DFT results

compound, symmetry, theory, max. atomic moment [μB], magnetization [T], energy advantage of parallel spin alignment over the best alternative arrangement [meV per magnetic atom]
AlWO5, C2221, HSE06+D3, 0.55, 0.00, -7